Calculated properties

Compound	Space group	System	Theory	Result	experiment
Cs2CuMnCl6	C2/m	-	DFT (r2SCAN)	density 3.53 g/cm³; signed distance to the hull of all other phases (positive above) 4 meV atom⁻¹; atomisation energy per atom 3.31 eV per atom	-
TiOF2	P4/mmm	-	DFT (r2SCAN)	density 3.03 g/cm³; signed distance to the hull of all other phases (positive above) 109 meV atom⁻¹; atomisation energy per atom 5.78 eV per atom	TiOF2 (cubic, Pm-3m): density = 3.09 g/cm³ (X-ray diffraction)
C15 NbCo2	-	-	DFT (r2SCAN)	density 8.99 g/cm³; signed distance to the hull of all other phases (positive above) 15 meV atom⁻¹; atomisation energy per atom 5.36 eV per atom; total density of states (TDOS) at EF 0.69 per eV per atom	-
TiPd6Cu	P4/mmm	-	DFT (r2SCAN)	density 10.75 g/cm³; signed distance to the hull of all other phases (positive above) 19 meV atom⁻¹; atomisation energy per atom 4.53 eV per atom; total density of states (TDOS) at EF 0.77 per eV per atom	-
aluminum zirconium tantalum oxide (AlZrTaO6)	No. 102	-	DFT (r2SCAN)	density 6.57 g/cm³; signed distance to the hull of all other phases (positive above) 61 meV atom⁻¹; atomisation energy per atom 7.12 eV per atom	-
strontium titanium oxide (Sr2Ti3O8)	No. 12	-	DFT (r2SCAN)	density 4.29 g/cm³; signed distance to the hull of all other phases (positive above) 46 meV atom⁻¹; atomisation energy per atom 6.48 eV per atom	-
platinum scandium oxide (Pt2Sc2O7)	No. 227	-	DFT (r2SCAN)	density 8.20 g/cm³; signed distance to the hull of all other phases (positive above) -57 meV atom⁻¹; atomisation energy per atom 5.72 eV per atom	-
CuIn3Sb2Te2	P-4m2	-	DFT (r2SCAN)	density 5.74 g/cm³; signed distance to the hull of all other phases (positive above) 11 meV atom⁻¹; atomisation energy per atom 2.89 eV per atom	-
In3AlP4	P-43m	-	r2SCAN+rVV10	density 4.27 g/cm³; signed distance to the hull of all other phases (positive above) 9 meV atom⁻¹; atomisation energy per atom 3.67 eV per atom	-
Y2Ir2Si	Immm	-	DFT (r2SCAN)	density 9.95 g/cm³; signed distance to the hull of all other phases (positive above) 50 meV atom⁻¹; atomisation energy per atom 6.44 eV per atom; total density of states (TDOS) at EF 0.70 per eV per atom	-
ZnBeGe2N4	No. 82	-	DFT (r2SCAN)	density 5.59 g/cm³; signed distance to the hull of all other phases (positive above) 38 meV atom⁻¹; atomisation energy per atom 4.54 eV per atom	-
LiAgI2	P3m1	-	DFT (r2SCAN)	density 4.46 g/cm³; signed distance to the hull of all other phases (positive above) 3 meV atom⁻¹; atomisation energy per atom 2.59 eV per atom	-
barium cobalt oxide (Ba3Co10O17)	No. 166	-	DFT (r2SCAN)	density 6.37 g/cm³; signed distance to the hull of all other phases (positive above) 28 meV atom⁻¹; atomisation energy per atom 5.04 eV per atom; total density of states (TDOS) at EF 0.50 per eV per atom	-
HgAu2SiSe2S2	C2	-	DFT (r2SCAN)	density 7.32 g/cm³; signed distance to the hull of all other phases (positive above) 139 meV atom⁻¹; atomisation energy per atom 3.11 eV per atom	-
LuGa(BO3)2	R-3	-	DFT (r2SCAN)	density 6.11 g/cm³; signed distance to the hull of all other phases (positive above) 4 meV atom⁻¹; atomisation energy per atom 6.49 eV per atom	-
lutetium silicide (Lu5Si3)	No. 193	-	DFT (r2SCAN)	density 8.90 g/cm³; signed distance to the hull of all other phases (positive above) -69 meV atom⁻¹; atomisation energy per atom 5.20 eV per atom; total density of states (TDOS) at EF 0.46 per eV per atom	density = 8.884 g/cm³ (X-ray)
nickel vanadium oxide (Ni2V4O9)	No. 9	-	r2SCAN+U	density 5.22 g/cm³; signed distance to the hull of all other phases (positive above) 29 meV atom⁻¹	-
wurtzite aluminum nitride	No. 186	-	DFT (r2SCAN)	density 3.27 g/cm³; atomisation energy per atom 5.82 eV per atom	density = 3.26 g/cm³ (2H), cohesive energy = 5.76 eV per atom (heats of formation)
ZnCo2O3(O2)	No. 12	no spin	DFT (r2SCAN)	density 5.45 g/cm³; atomisation energy per atom 4.29 eV per atom	-
magnesium titanium boride (MgTi2B6)	No. 191	-	DFT (r2SCAN)	density 3.84 g/cm³; signed distance to the hull of all other phases (positive above) 10 meV atom⁻¹; atomisation energy per atom 6.15 eV per atom; total density of states (TDOS) at EF 0.09 per eV per atom	-
praseodymium uranium nitride (PrUN2)	No. 166	-	DFT (r2SCAN)	density 10.56 g/cm³; signed distance to the hull of all other phases (positive above) -4 meV atom⁻¹; total density of states (TDOS) at EF 0.45 per eV per atom	-
indium iridium oxide (InIrO4)	No. 13	-	DFT (r2SCAN)	density 8.72 g/cm³; signed distance to the hull of all other phases (positive above) 81 meV atom⁻¹; atomisation energy per atom 4.65 eV per atom; total density of states (TDOS) at EF 0.37 per eV per atom	-
CaYAlO4	I4mm	-	DFT (r2SCAN)	density 4.67 g/cm³; signed distance to the hull of all other phases (positive above) 16 meV atom⁻¹; atomisation energy per atom 6.52 eV per atom	-
lanthanum silver tantalum oxide (LaAgTa2O7)	No. 119	-	DFT (r2SCAN)	density 7.37 g/cm³; signed distance to the hull of all other phases (positive above) 57 meV atom⁻¹; atomisation energy per atom 6.76 eV per atom	-
aluminum carbide (Al3C)	No. 166	-	DFT (r2SCAN)	density 2.90 g/cm³; signed distance to the hull of all other phases (positive above) 119 meV atom⁻¹; atomisation energy per atom 4.62 eV per atom; total density of states (TDOS) at EF 0.25 per eV per atom	-
AgZn2AlTe4	I-42m	-	r2SCAN+rVV10	density 5.52 g/cm³; signed distance to the hull of all other phases (positive above) 5 meV atom⁻¹; atomisation energy per atom 3.00 eV per atom	-
intermetallic ZrMn4Ni15	No. 123	-	DFT (r2SCAN)	density 8.58 g/cm³; signed distance to the hull of all other phases (positive above) 22 meV atom⁻¹; atomisation energy per atom 4.65 eV per atom; total density of states (TDOS) at EF 0.40 per eV per atom	-
hafnium niobium carbide (Hf4NbC5)	No. 166	-	DFT (r2SCAN)	density 11.78 g/cm³; signed distance to the hull of all other phases (positive above) 7 meV atom⁻¹; atomisation energy per atom 8.00 eV per atom; total density of states (TDOS) at EF 0.21 per eV per atom	-
intermetallic HfFe6Ga6	No. 71	-	DFT (r2SCAN)	density 8.60 g/cm³; signed distance to the hull of all other phases (positive above) -34 meV atom⁻¹; atomisation energy per atom 4.20 eV per atom; total density of states (TDOS) at EF 0.37 per eV per atom	-
iridium germanide (IrGe2)	No. 225	-	DFT (r2SCAN)	density 10.82 g/cm³; signed distance to the hull of all other phases (positive above) 49 meV atom⁻¹; atomisation energy per atom 5.16 eV per atom; total density of states (TDOS) at EF 0.38 per eV per atom	-
zirconium nickel oxide (Zr3NiO)	No. 63	-	DFT (PBEsol)	density 7.41 g/cm³; signed distance to the hull of all other phases (positive above) -30 meV atom⁻¹; total density of states (TDOS) at EF 0.63 per eV per atom	-
B2 TiRe	-	-	DFT (PBEsol)	density 13.26 g/cm³; signed distance to the hull of all other phases (positive above) 36 meV atom⁻¹; total density of states (TDOS) at EF 0.67 per eV per atom	-